We ran r2SCAN+rVV10 on Ba2Cd3Bi4 in Cmce and found that its net moment is 0.00 μB/atom.

We ran DFT-r2SCAN on Fe₁₅NiP₆₄ in C2 and found that its net moment is 0.00 μB/atom.

We ran DFT-HSE06 on NdTa₃O₉ in P2₁/m (remark: 4f moments left out) and found that its net moment is 0.00 μB/atom.

We ran DFT-r2SCAN on V2WMo in F-43m and found that its net moment is 0.00 μB/atom.

When CaCu₄Ga₂ in I4/mmm is calculated with DFT-r2SCAN, the net moment is 0.00 μB/atom.

When Hf2ReCu in Fm-3m is calculated with DFT-r2SCAN, the net moment is 0.00 μB/atom.

We ran DFT-r2SCAN on TiPd4In3 in I4/mmm and found that its net moment is 0.00 μB/atom.

When ZnBeO₂ in I-42d is calculated with DFT-r2SCAN, the net moment is 0.00 μB/atom.

We ran DFT-r2SCAN on SrGaGe₂ in Cmcm and found that its net moment is 0.00 μB/atom.

We ran DFT-r2SCAN on Mn₅Co₆Si in Immm and found that its net moment is 1.75 μB/atom.

When ilmenite-type TiSnO3 in R-3 is calculated with r2SCAN+U+rVV10, the net moment is 0.00 μB/atom.

When TaVW in P4/nmm is calculated with DFT-r2SCAN, the net moment is 0.00 μB/atom.

We ran DFT-r2SCAN on LTON (LaTiO₂N) in I2₁2₁2₁ and found that its net moment is 0.00 μB/atom.

When Zn₄BeS₅ in I-4m2 is calculated with DFT-r2SCAN, the net moment is 0.00 μB/atom.

When Tm6ReO12 in R-3 is calculated with DFT-r2SCAN (remark: 4f moments left out; the magnetic order is undecided), the net moment is 0.05 μB/atom.

We ran DFT-HSE06 on La₂AgCuW₄O₁₆ in P1 and found that its net moment is 0.00 μB/atom.